Computed values

- Sr4Ga3Al3O13 (P-43n): r2SCAN meta-GGA net magnetic moment μ 0.00 μB per atom
- MoMgBa₂O₆ (Fm3̄m): r2SCAN+rVV10 rigidity modulus 86 GPa, elastic modulus 213 GPa
- In₁₀Rb₃ (I4/mmm): r2SCAN+rVV10 mass per unit volume 5.43 g/cc, cohesive energy 2.35 eV per atom, density of states at the Fermi energy 0.489 per eV per atom
- CuBeSi (P4/nmm): r2SCAN meta-GGA phonon-limited resistivity at 300 K along the most conductive direction (r2SCAN) 6.60 uOhm cm, resistivity anisotropy ρ_max/ρ_min (r2SCAN) 2.04, electrical resistivity due to phonon scattering at 77 K, calculated with Ziman's formula and the r2SCAN functional 1.01 uOhm cm, phonon-limited (1/ρ)(dρ/dT) at T = 300 K 0.40 % per K, electron transport lifetime τ_tr at 300 K (Drude model, r2SCAN) 9.6 fs, ħω_p (r²SCAN) 8.02 eV
- Lu4PdGa12 (Im-3m): PBEsol, Reuss's bound at 300 K PBEsol Reuss bulk modulus K_R at 300 K 85 GPa
- ordered BaMg₀.₂₅Cd₀.₇₅ (Im3̄m): r2SCAN meta-GGA mass per unit volume 4.87 g/cc, energy relative to competing phases 16 meV/atom, cohesive energy 1.90 eV per atom, density of states at the Fermi energy 0.75 per eV per atom
- ThCs₄O₄ (P4₂/nmc): HSE06 hybrid DFT calculated E_g (direct) 3.82 eV
- IrHf₂Si (Amm2): rev-vdW-DF2 formation enthalpy -0.86 eV per atom
- AuLiNa₂Te₂ (Ibam): r2SCAN meta-GGA calculated band gap 2.43 eV
- AgPt (P6̄m2): isotropic Eliashberg theory in PBEsol isotropic Eliashberg T_c 0.0 K
- Zn₃O₄H₂ (P3̄m1): HSE06 hybrid DFT calculated E_g (direct) 0.43 eV
- PtPrSb (P6₃mc): r2SCAN meta-GGA formation enthalpy -1.27 eV per atom
- GaRaSiH (P3m1): r2SCAN meta-GGA highest Γ-point phonon frequency without LO–TO splitting 1210 1/cm, ratio of strongest-line to total infrared intensity (I_max/I_tot) 45 %, maximum IR mode intensity 3747 km/mol per formula unit, total IR intensity per unit volume 94.96 km/mol per Å³
- Tl₅Te₃ (I4/mcm): r2SCAN+rVV10 mass per unit volume 9.14 g/cc, energy relative to competing phases -11 meV/atom, cohesive energy 2.73 eV per atom, density of states at the Fermi energy 0.30 per eV per atom; vs experiment: density = 9.29 g/cm³ (Cr5B3 type, X-ray density, X-ray diffraction)
- Sn₂AgLiTe₃ (R3m), gap: HSE06, wavelength: 589, thickness: 500: r2SCAN with independent particles and HSE06's gap, where absorption reaches 1 per μm E(α = 1 μm⁻¹) 1.08 eV
- Be₄MgS₅ (C2): r2SCAN meta-GGA formation enthalpy -1.26 eV per atom
- AuRbS (Cmcm), gap: HSE06, wavelength: 589, thickness: 500: r2SCAN+rVV10 with independent particles and HSE06's gap electronic contribution to the relative permittivity at the independent-particle level 4.67
- Cd₂Mg₂Sr (I4/mmm): DFT (PBEsol) formation enthalpy -0.22 eV per atom
- BeIrSi (P4/nmm): r2SCAN meta-GGA formation enthalpy -0.45 eV per atom
- Nb4CoBe (P4/mcc): isotropic Eliashberg theory in r2SCAN isotropic Eliashberg T_c 11.1 K
- beta-KTe: HSE06 hybrid DFT calculated E_g (direct) 1.45 eV
- CsSbP₂S₆ (P2₁): r2SCAN meta-GGA net magnetic moment μ 0.00 μB per atom
- SnCuZrSb (P4/nmm): DFT (PBE) formation enthalpy -0.34 eV per atom
- Ni3Si8 (Pm-3m): DFT (PBEsol) formation enthalpy -0.28 eV per atom
- SnAg₅ (R32): r2SCAN meta-GGA compression modulus 94 GPa
- InTlI₂ (Fm3̄m), carriers: electrons: HSE06 with spin-orbit coupling where it matters electron effective mass 0.27 m0
- Bi₂CsF₇ (R3̄m): r2SCAN meta-GGA highest Γ-point phonon frequency without LO–TO splitting 474 1/cm
- In₃Sr₃N (Cmcm): r2SCAN+rVV10 degree of current spin polarization (negative when minority-spin dominated) 0.0 %, v_F (rms) 7.41 10⁵ m/s, lowest Drude plasma frequency in any crystal direction 0.27 eV, bulk resistivity times mean free path, ρ_0λ 28.1 10⁻¹⁶ Ω m², minimum ρλ over the transport axes 13.4 10⁻¹⁶ Ω m², maximum plasma frequency over all directions 5.73 eV
- Na₂GeS₃ (P2₁/c): r2SCAN meta-GGA mass per unit volume 2.53 g/cc, energy relative to competing phases -13 meV/atom, cohesive energy 3.48 eV per atom; vs experiment: density = 2.6 g/cm³ (monoclinic, calculated from lattice parameters, X-ray)
- NiBaGe (Pnma): r2SCAN meta-GGA net magnetic moment μ 0.00 μB per atom
- SrClF (Pnma): r2SCAN, of the electrons alone, at long wavelengths refractive index 1.666, birefringence magnitude 0.022; vs experiment: SrClF (P4/nmm): refractive index = 1.627 (at 589 nm, least principal value)
- GaRb₃F₆ (Fm3̄m): r2SCAN meta-GGA formation enthalpy -3.03 eV per atom